Computed values

CuPt-ordered GaP0.5As0.5, point defect Ge(Ga) (next to 3 As and 1 P), 1 in every 14 substituted by DFT (LDA) (remark: doubtful: it includes the strain energy of another functional's geometry) → substitutional energy 1.51 eV
SnGe2Se2Te (P3m1), In substituting for Sn, 1 in 4 by DFT-PBE → substitutional energy 0.09 eV